DFT results

r2SCAN+U gives Fe9O10 (P-1) an energy of the FM state above the lowest magnetic order (collinear or noncollinear) of 50 meV per magnetic atom.